Calculated properties

When a Si dangling bond backed by two O and one Si near the SiO2/Si(111) interface (1.4 Å into the amorphous SiO2 from interface 1, total charge 0, reaction: Si• + NH3 → Si-NH2 + H) is calculated with LC-ωPBE (remark: one path at one site in one model; the released atom ends up bonded, not free; an end point may not be fully relaxed; the path dips below its end; not checked against measurements), the reaction energy (final less initial state) is -0.86 eV.
We ran HSE06 on a regular O atom near the interface of amorphous SiO2 on amorphous InGaZnO4 (5.6 Å into the amorphous SiO2 from interface 2, total charge +1, reaction: among the atoms of O-H, a step that breaks O-H and forms O-H) (remark: one path at one site in one model; not checked against measurements) and found that its reaction energy (final less initial state) is 0.47 eV.
When AsGaIn≡As• near Al2O3 on As-terminated In0.5Ga0.5As(001) (1.3 Å into the In0.5Ga0.5As from interface 1, the upper As-terminated (001) face of In0.5Ga0.5As against Al2O3, total charge 0, reaction: As-H + HF → As-F + H2) is calculated with HSE06 (remark: one path at one site in one model; an end point may not be fully relaxed; the path dips below its start; not checked against measurements), the reaction energy (final less initial state) is 0.31 eV.
We ran RPBE on O vacancy near the amorphous HfO2/amorphous Al2O3 interface (0.9 Å into the amorphous HfO2 from interface 1, total charge 0, reaction: among the atoms of the O vacancy + H2, a step that breaks Hf-H, Hf-H and Al-H and forms Hf-H, Hf-H and Al-H) (remark: one path at one site in one model; not checked against measurements) and found that its reaction energy (final less initial state) is 0.00 eV.
We ran RPBE on a Si dangling bond (backed by three C) near the interface of SiO2 on 4H-SiC(1-100) (0.3 Å into the 4H-SiC from interface 2, total charge 0, reaction: Si• + H2 → Si-H + H) (remark: one path at one site in one model; the end was held apart, and is no minimum; the same calculation in HSE06 missed its lab check) and found that its reaction energy (final less initial state) is 0.92 eV.
When an O vacancy near the interface of amorphous Al2O3 on amorphous In3GaZn2O8 (2.6 Å into the amorphous In3GaZn2O8 from interface 1, total charge +1, reaction: H in the O vacancy → the vacancy + H on a nearby anion) is calculated with HISS (remark: one path at one site in one model; an end point may not be fully relaxed; the products have a lower arrangement; not checked against measurements), the reaction energy (final less initial state) is 0.10 eV.
When threefold-coordinated Si atom bonded to two Si and one O, close to the interface of HfO2/SiO2 on Si(001) (0.5 Å into the Si from interface 4, the lower (001) face of Si against SiO2, total charge 0, reaction: Si-H + NH3 → Si-NH2 + H2) is calculated with HSE06 (remark: one path at one site in one model; the molecule starts bonded to another atom; the products have a lower arrangement; not checked against measurements), the reaction energy (final less initial state) is 1.65 eV.
When an O vacancy near the interface of Si4O5N2 on Si(001) (0.8 Å into the amorphous Si4O5N2 from interface 1, total charge +1, reaction: among the atoms of Si-H-Si, a step that breaks Si-H and forms N-H) is calculated with HSE06 (remark: one path at one site in one model; not checked against measurements), the reaction energy (final less initial state) is 1.37 eV.
When an N dangling bond (backed by three Ga) near the interface of Si3N4 on the polar faces of GaN (0.8 Å into the GaN from interface 2, the N face, (000-1), of GaN against Si3N4, total charge +1, reaction: N-H + H on an anion → bare N + H2) is calculated with HISS (remark: one path at one site in one model; the end is hardly a minimum; a lower spin state wasn't relaxed; not checked against measurements), the reaction energy (final less initial state) is 6.08 eV.
When a Si dangling bond (backed by three C) near the interface of Al2O3 on 4H-SiC(0001) (0.9 Å into the 4H-SiC from interface 1, the Si face, (0001), of 4H-SiC against Al2O3, total charge 0, reaction: Si• + H2 → Si-H + H) is calculated with HISS (remark: one path at one site in one model; the end was held apart, and is no minimum; the same calculation in HSE06 missed its lab check), the reaction energy (final less initial state) is 0.23 eV.
When Si dangling bond back-bonded to two Si and one O near the HfO2/Si(001) interface (0.4 Å into the Si from interface 1, the upper (001) face of Si against HfO2, total charge +1, reaction: Si-H + H on an anion → bare Si + H2) is calculated with HISS (remark: one path at one site in one model; the end was held apart, and is no minimum; the same calculation in HSE06 missed its lab check), the reaction energy (final less initial state) is 2.53 eV.
When a N3≡Ga• dangling bond near the SiO2/GaN(1-100) interface (0.7 Å into the GaN from interface 2, total charge 0, reaction: Ga• + H2 → Ga-H + H) is calculated with HSE06 (remark: one path at one site in one model; not checked against measurements), the reaction energy (final less initial state) is 1.20 eV.
When a regular Al-O bond near the interface of Al2O3 on Al0.25Ga0.75N(0001) (1.6 Å into the amorphous Al2O3 from interface 1, the Ga face, (0001), of Al0.25Ga0.75N against Al2O3, total charge 0, reaction: among the atoms of Al-O + HF, a step that breaks O-Al, Al-F, O-H and Al-F and forms O-H, O-Al, Al-F and Al-F) is calculated with r²SCAN+rVV10 (remark: one path at one site in one model; not checked against measurements), the reaction energy (final less initial state) is 2.18 eV.
When a silicon dangling bond back-bonded to three nitrogen atoms near the interface of Si3N4 on polar Al0.25Ga0.75N faces (5.1 Å into the amorphous Si3N4 from interface 2, the N face, (000-1), of Al0.25Ga0.75N against Si3N4, total charge 0, reaction: Si• + HF → Si-F + H) is calculated with r2SCAN (remark: one path at one site in one model; the start was held apart, and is no minimum; the path dips below its start; not checked against measurements), the reaction energy (final less initial state) is -0.41 eV.
We ran HISS on a Si dangling bond (backed by two Si and one Ge, a model of the Pb1 centre) near the interface of SiO2 on pseudomorphic Si0.75Ge0.25(001) with the in-plane lattice constant of Si (1.0 Å into the Si0.75Ge0.25 from interface 1, total charge 0, reaction: Si• + HF → Si-F + H) (remark: one path at one site in one model; an end point may not be fully relaxed; the path dips below its start; not checked against measurements) and found that its reaction energy (final less initial state) is 0.62 eV.
We ran r2SCAN on a Si dangling bond (backed by two N and one O) near the interface of Si2N2O on Si(001) (3.5 Å into the amorphous Si2N2O from interface 1, total charge 0, reaction: Si• + HCl → Si-Cl + H) (remark: one path at one site in one model; an end point may not be fully relaxed; the path dips below its start; the products have a lower arrangement; not checked against measurements) and found that its reaction energy (final less initial state) is 0.10 eV.
We ran RPBE on an O vacancy near the interface of monoclinic HfO2(001) on amorphous SiO2 (2.5 Å into the monoclinic HfO2 from interface 1, total charge 0, reaction: among the atoms of the O vacancy + H2, a step that breaks Hf-H and forms Hf-H and Hf-H) (remark: one path at one site in one model; the start was held apart, and is no minimum; the path dips below its end; the products have a lower arrangement; not checked against measurements) and found that its reaction energy (final less initial state) is -0.82 eV.
We ran HSE06 on near-interface regular In–O bond, a-HfO2 on a-InGaZn4O7 (0.7 Å into the amorphous InGaZn4O7 from interface 2, total charge 0, reaction: among the atoms of In-O + H2O, a step that breaks Zn-O, O-Hf, Hf-O, Hf-O and O-H and forms In-O, Zn-O, Hf-O and O-H) (remark: one path at one site in one model; not checked against measurements) and found that its reaction energy (final less initial state) is 0.12 eV.
When an N dangling bond (backed by three Ga) near the interface of Al2SiO5 on GaN(0001) (1.1 Å into the GaN from interface 2, the N face, (000-1), of GaN against Al2SiO5, total charge 0, reaction: N• + H2 → N-H + H) is calculated with LC-ωPBE (remark: one path at one site in one model; the start was held apart, and is no minimum; the released atom ends up bonded, not free; not checked against measurements), the reaction energy (final less initial state) is -1.01 eV.
When an O vacancy near the interface of amorphous HfO2 on amorphous InGa3Zn2O8 (5.5 Å into the amorphous HfO2 from interface 2, total charge 0, reaction: the O vacancy + H2 → 2 H on its cations) is calculated with r²SCAN+rVV10 (remark: one path at one site in one model; the start was held apart, and is no minimum; the H2 is bound to the site; may include a change elsewhere in the stack; not checked against measurements), the reaction energy (final less initial state) is -2.07 eV.
When a Si dangling bond (backed by two Ge and one O) near the interface of HfO2/SiO2 on Si0.75Ge0.25(001) strained to Si (0.4 Å into the Si0.75Ge0.25 from interface 4, the lower (001) face of Si0.75Ge0.25 against SiO2, total charge 0, reaction: among the atoms of Si-Cl + H2O, a step that breaks Si-Cl and forms Si-O, Hf-Cl and Cl-H) is calculated with r2SCAN (remark: one path at one site in one model; the reactants have a lower arrangement; not checked against measurements), the reaction energy (final less initial state) is -1.07 eV.
When near-interface regular Al–O bond, a-Al2O3 on a-InGaZnO4 (0.1 Å into the amorphous InGaZnO4 from interface 1, total charge 0, reaction: Al-O + H2 → Al-H + H-O) is calculated with RPBE (remark: one path at one site in one model; the bonds that change differ from those named; not checked against measurements), the reaction energy (final less initial state) is 1.51 eV.
When Ge dangling bond back-bonded to two Ge and one O near the GeO2/Ge(001) interface (0.9 Å into the Ge from interface 1, total charge +1, reaction: Ge-H → bare Ge + H in a nearby bond) is calculated with r2SCAN (remark: one path at one site in one model; a carrier stays in the bands, so the reacting atoms have another charge; not checked against measurements), the reaction energy (final less initial state) is 1.24 eV.
When an N dangling bond (backed by three Ga) near the interface of Al2O3 on GaN(0001) (1.1 Å into the GaN from interface 2, the N face, (000-1), of GaN against Al2O3, total charge +1, reaction: among the atoms of N-H + H on an anion, a step that breaks N-H and O-H and forms N-H, Al-O and O-H) is calculated with HSE06 (remark: one path at one site in one model; the reactants have a lower arrangement; not checked against measurements), the reaction energy (final less initial state) is -0.93 eV.